Computed values

[optB88-vdW//rev-vdW-DF2] reaction Ir(acac)* + H* → Ir* + Hacac* on Si-terminated IrSi(011) (axes b < a < c), Hacac: acetylacetone (enol), acac: acetylacetonate (remark: this method puts whole depositions too far uphill): ΔEr (each adsorbed species calculated separately) = 0.62 eV
[harmonic transition-state theory on r2SCAN+rVV10//rev-vdW-DF2] cleavage of hydrogen from surface-bound SiH₂OH, with SiHOH and H both staying adsorbed, on Mo₅Si₃(110) terminated by silicon (remark: the same calculation in rev-vdW-DF2 missed its lab check on barriers): log10 k_fwd (s⁻¹) at 200 °C = 7.2, log10 k_fwd (s⁻¹) at 300 °C = 8.2, log10 k_fwd (s⁻¹) at 400 °C = 8.9, log10 of the reverse rate constant in s⁻¹ at 300 °C, per site at unit coverages = 7.6
[LAK on r2SCAN geometries] amorphous Ga-Zn oxide (Ga:Zn = 2:1), O atom (bonded to 2 Ga and 1 Zn; 2.78 Å from the defect) at interstitial H (charge -1; as H on metal; nearest metals Zn at 1.7 Å, Zn at 1.8 Å, Zn at 1.9 Å, Ga at 3.1 Å and Ga at 3.5 Å) (remark: such values missed their lab check; a learned potential made the glass; usually not the lowest form at this charge; includes a lasting rearrangement of the glass): ¹⁷O quadrupole coupling constant (C_Q) = 5.43 MHz
[rev-vdW-DF2] Si(001)-2×1 with adsorbed H on all spectator sites, band of the Ge-H stretch of GeH bonded to Ge and two Si (one mode per cell) at the reacting site after the step GeH4(g) → GeH3* + H* (at the two atoms of one dimer (bare Ge and bare Ge)), 2.4 nm² cell (remark: the product may have lower forms): average length of the stretching bonds = 1.554 angstrom